Simulation summary

Within RPBE, platinum dialuminide (PtAl2) in Fm-3m (fluorite, under uniaxial compressive stress in the [100] direction) is found to have a compressive load per unit instantaneous area at 0.8% axial shortening of 0.68 GPa, a compressive load per unit instantaneous area at 2% axial shortening of 1.77 GPa, a compressive load per unit instantaneous area at 4% axial shortening of 3.80 GPa, a compressive load per unit instantaneous area at 6% axial shortening of 6.40 GPa, a compressive load per unit instantaneous area at 8% axial shortening of 9.46 GPa and a compressive load per unit instantaneous area at 10% axial shortening of 12.8 GPa.
Within GGA-PBEsol, gallia (Ga2O3) in C2/m (β-Ga2O3 structure, b < c < a, β = 104°, uniaxial compression along [001], all other stress components relaxed) (remark: past the first instability in r2SCAN) is found to have a compressive load per unit instantaneous area at 24% axial shortening of 84.8 GPa, a compressive load per unit instantaneous area at 26% axial shortening of 98.2 GPa, a compressive load per unit instantaneous area at 27% axial shortening of 101.5 GPa, a compressive load per unit instantaneous area at 28% axial shortening of 101.5 GPa, a compressive load per unit instantaneous area at 28.5% axial shortening of 101.7 GPa and a compressive load per unit instantaneous area at 29% axial shortening of 103.1 GPa.